DFT results

| Formula | System | Method | Remark | Result |
|---|---|---|---|---|
| a-In-Ga-O (cation ratio In:Ga = 1:2) | Ga atom (bonded to 5 O; 3.72 Å from the defect) at interstitial H (charge -1; as H on metal; nearest metals Ga at 1.5 Å, Ga at 2.2 Å, Ga at 2.8 Å, Ga at 3.1 Å and Ga at 3.7 Å) | r²SCAN | such values missed their lab check; a learned potential made the glass; usually not the lowest form at this charge; includes a lasting rearrangement of the glass | ⁷¹Ga quadrupole coupling C_Q (eQV_zz/h) -29.2 MHz; η_Q 0.48 |
| amorphous In-Ga-Zn oxide (In:Ga:Zn = 2:2:1) | Ga atom (with a share of the trapped electrons; neighbours O at 1.87, 1.89 and 1.90 Å; nearest metal In at 2.57 Å; 3.64 Å from the defect) at interstitial H (charge -1; as a hydroxyl; nearest metals Ga at 2.3 Å, In at 2.7 Å, Ga at 2.9 Å, In at 2.9 Å and Ga at 2.9 Å) | HSE06 on r2SCAN geometries | such values missed their lab check; a learned potential made the glass; metals trap two of the electrons, and in HSE06 such forms are almost never as stable as charge +1 | ⁷¹Ga quadrupole coupling C_Q (eQV_zz/h) -22.1 MHz; η_Q 0.47 |
| amorphous InGaZnO4 (cooled at 3 K/ps) | Ga atom (bonded to 4 O; 3.55 Å from the defect) (the higher in coupling of 2 such) at interstitial H (charge +1; as a hydroxyl; nearest metals Zn at 2.4 Å, In at 2.7 Å, Zn at 2.9 Å, Ga at 3.0 Å and Zn at 3.0 Å) | r²SCAN | such values missed their lab check; a learned potential made the glass; includes a lasting rearrangement of the glass | ⁷¹Ga quadrupole coupling C_Q (eQV_zz/h) 22.9 MHz; η_Q 0.69 |
| amorphous oxide with a metal composition of In:Ga:Zn = 1:4:1 | Ga atom (bonded to 4 O; 3.89 Å from the defect) at interstitial H (charge -1; as H on metal; nearest metals Ga at 1.6 Å, Ga at 1.7 Å, Ga at 2.9 Å, Ga at 3.1 Å and Ga at 3.2 Å) | HSE06 on r2SCAN geometries | such values missed their lab check; a learned potential made the glass; usually not the lowest form at this charge | ⁷¹Ga quadrupole coupling C_Q (eQV_zz/h) -18.1 MHz |